Calculated properties

| crystal | space group | system | functional | remark | result |
|---|---|---|---|---|---|
| low quartz (SiO$_2$) | - | Mg-on-Si substitution complexed with an As-on-Si substitution (Mg$_{\mathrm{Si}}$–As$_{\mathrm{Si}}$), charge -1, atom: Mg with 4 O at 1.86 to 1.99 Å, part of the defect | PBEsol ΔSCF on r2SCAN geometries | such values missed their lab check, which had only other elements; the frozen core may make Mg's shifts 10 to 20% too large | Mg 2p binding energy minus that of magnesium substituting for silicon in charge state -2 1.26 eV |
| 2H-WS2 (P63/mmc) with V on 2% of the W sites (3.7×10²⁰ cm⁻³) | - | bulk layered crystal, periodic array of neutral dopants, at the undoped r2SCAN+rVV10 lattice, no spin-orbit coupling | TASK on r2SCAN+rVV10 geometries | not checked against measurements | Fermi level depth below the valence band maximum (undoped host, rigid-band approximation, same hole concentration) 0.280 eV; rigid-band density of states at the Fermi level of the undoped host at the same hole concentration 2e+21 per eV per cm³ |
| the aqueous cleavage of the Si-O bond of Si(OH)3-OH by HF | - | no further explicit waters, etchant at 1 mol/L, associative path | r2SCAN-D4/SMD//B3LYP-D4 | this method missed its lab check | maximum Gibbs energy rise from the reactants or any minimum to a later transition state at 25 °C 88.3 kJ/mol; lg(k/s⁻¹) per bond from Eyring theory at 25 °C and c(etchant) = 1 mol/L -2.7 |
| Zr on free-standing graphene with an O_4 divacancy (O substituting rim carbons) | - | - | r2SCAN+rVV10 | this method missed its lab check | transition-state energy for penetration relative to the free atom -3.98 eV; ΔE$_{TS}$ for passing through the sheet (ref. bulk Zr) 1.98 eV; saddle-point energy for permeation through the sheet, relative to an adatom on the pristine sheet -2.12 eV |
| gas-phase fragmentation pathway [BaO]⁺ → [O]⁺ + Ba | - | - | ωB97M-V//ωB97X-D3(BJ) | not checked against measurements | dissociation energy at 0 K 12.80 eV |
| Re$_2$C | P6$_3$/mmc | averaged over orientations, single crystal with fully diffuse surfaces | PBEsol + a Boltzmann size-effect model | not checked against measurements; its bulk resistivity comes from a calculation that missed its lab check | electrical resistivity as a 5 nm thin film at 295 K 20.3 μΩ·cm; electrical resistivity as a 10 nm thin film at 295 K 14.5 μΩ·cm; electrical resistivity as a 20 nm thin film at 295 K 11.3 μΩ·cm; electrical resistivity as a 50 nm thin film at 295 K 9.38 μΩ·cm |
| In/W co-substituted rutile TiO$_2$ (2 In and 1 W per 8 f.u., each replacing one Ti) | - | lowest arrangement found, stress-free, space group Imm2, the ideal rutile cell's axes a ≤ b, single domain at 0 K and fixed strain | DFT (LDA) | the same calculation in r2SCAN+rVV10 missed its lab check; the cell is polar, so this may be a frozen ferroelectric's response; undoped rutile TiO2 comes out much too soft | large-signal permittivity along b over ±1 MV/cm 80.0; field-induced polarization at 1 MV/cm along the b axis, for the stiffer field polarity 6.98 μC cm⁻²; b-axis energy storage density (ESD) at 1 MV/cm in the stiffer sense 3.10 J/cm³; ΔP$_b$ from 0 to 1 MV/cm (E ∥ b, softer sense) 7.01 μC cm⁻²; ESD at 1 MV/cm along b (softer bias polarity) 3.12 J/cm³ |
| initially bare Mo(110), after adsorbing 14.3 N per nm² | - | reaction NH3(g) → N(surface) + 3/2 H2(g), 0.84 nm² cell | rev-vdW-DF2//r2SCAN+rVV10 | r2SCAN+rVV10 missed its lab check; a rebuilt layer, which a real surface needn't reach | mean energy of reaction for building up this coverage from zero -0.53 eV |
| amorphous In-Ga-Zn oxide (In:Ga:Zn = 4:1:1) | - | In atom (bonded to 5 O at 2.07 to 2.27 Å), defect-free, quenched sample 1 | LAK on r2SCAN geometries | such values missed their lab check, which had only other elements; a learned potential made the glass | indium-115 quadrupolar coupling C_Q 226 MHz |
| Ta$_2$Be$_{17}$ | R-3m | r2SCAN structure | LAK + Boltzmann transport with a constant mean free path | the same calculation in r2SCAN missed its lab check | Hall carrier density at 295 K from the absolute value of the average Hall coefficient 2.13 ×10²² cm⁻³; Hall mobility per nm of mean free path at 295 K 1.87 cm²/Vs |
| Si3Ge (P-4m2) with In on 2.08% of the Si sites (7.5×10²⁰ cm⁻³) | - | ordered alloy, periodic array of neutral dopants, site beside 2 Si and 2 Ge, at the undoped r2SCAN lattice, site symmetry mm2, no spin-orbit coupling | TASK on r2SCAN geometries | not checked against measurements; another form is close in energy, and other methods may prefer it | hole Fermi energy (E$_v$ − E$_F$) with the acceptors replaced by host atoms and their holes compensated by jellium 0.317 eV |
| gas-phase reaction V(NH2)4 → V(NH2)3 + NH2 | - | - | a collision-limit estimate on r2SCAN-D4//PBE0-D3(BJ) | not checked against measurements | log10 of an upper bound on the high-pressure rate constant in s⁻¹ at 200 °C -17.2; log10 of an upper bound on the high-pressure rate constant in s⁻¹ at 300 °C -10.8; log10 of an upper bound on the high-pressure rate constant in s⁻¹ at 400 °C -6.4 |
| electron ionization of gaseous Rh(SiH$_3$)(CO)$_3$ with neutral loss of Rh(SiH$_3$)(CO)$_2$ to leave CO⁺ and 2 free electrons | - | - | B2GP-PLYP-D3(BJ)//ωB97X-D3(BJ) | not checked against measurements | E$_{th}$ (thermochemical, 0 K) 15.40 eV |
| Al-N bond breaking by HBr(aq) in AlN modeled as an Al(OH)$_2$(H$_2$O)-NHAl(OH)$_2$(H$_2$O) cluster | - | 3 further explicit waters, etchant at 1 mol/L, its parts already together, an alternative to the lowest path found, a path on which the metal first binds the new group | ωB97M-V/SMD//B3LYP-D4 | this method missed its lab check; the metal has fewer neighbors than in many solids, so may react far more easily than its film; the metal may hold too few waters; ωB97M-V's barriers on metals are below measured ones; forms with a further bridge, which can be much lower, were left out | maximum Gibbs energy rise from the reactants or any minimum to a later transition state at 25 °C 76.6 kJ/mol |
| Ir(111) with a quarter monolayer of O adsorbed at fcc hollows in a (2×2) pattern | - | S atom (bonded to 2 H, and to Ir of the surface) of intact adsorbed H2S, coverage 0.98 per nm² | r2SCAN on r2SCAN+rVV10 geometries | - | Bader atomic charge q(S) in the electronic ground state 0.14 e; q$_{Bader}$(S) with the core hole (hole charge included) -0.10 e; adsorbate's uptake of Bader electrons in response to core ionisation (overstates the charge transfer) 0.64 |
| N/RuSi(110), CsCl-type substrate, one adsorbed N atom per cell | - | 96 Å² surface cell | PBEsol + Boltzmann transport | the same calculation in r2SCAN missed its lab check on pure metals; a wider cell would probably scatter more | surface diffuseness 1 − p (0 = fully specular) 0.455; Δρ·d per surface, thick-film limit, averaged over current directions 14.11 μΩ cm nm; (ρ − ρ$_{bulk}$)·d per surface of a thick film, current parallel to [001] 9.30 μΩ cm nm; (ρ − ρ$_{bulk}$)·d per surface of a thick film, current parallel to [1-10] 18.91 μΩ cm nm; diffuse scattering cross section per defect 19.0 Å²; increase in ρt over the clean surface, normalized to 1 defect per nm² 5.88 μΩ cm nm |